Calculated properties

- ordered Cd0.2Zn0.8O (I4/mmm, No. 139), +1% biaxial strain in the (001) plane: HSE06 lattice constant a 3.155 angstrom, lattice parameter c 21.54 angstrom, theoretical density 7.030 g/cc, avg. NN distance r_NN 2.087 angstrom, shortest Zn nearest-neighbour distance 2.043 angstrom, maximum first-shell bond length around zinc 2.288 angstrom
- Pb3SnSe2Te2 (R3m, No. 160): r2SCAN lattice constant a 4.466 angstrom, lattice parameter c 43.75 angstrom, theoretical density 7.603 g/cc, avg. NN distance r_NN 3.133 angstrom
- HfPd2In (P4/mmm, No. 123): r2SCAN lattice constant a 3.366 angstrom, lattice parameter c 6.390 angstrom, theoretical density 11.61 g/cc, avg. NN distance r_NN 2.831 angstrom, shortest In nearest-neighbour distance 2.945 angstrom, maximum first-shell bond length around indium 3.366 angstrom
- Ca2V2Ni11Pd (I4/mmm, No. 139), at 4 GPa: r2SCAN lattice constant a 5.206 angstrom, lattice parameter c 14.49 angstrom, theoretical density 7.898 g/cc, avg. NN distance r_NN 2.484 angstrom, shortest V nearest-neighbour distance 2.468 angstrom, maximum first-shell bond length around vanadium 2.603 angstrom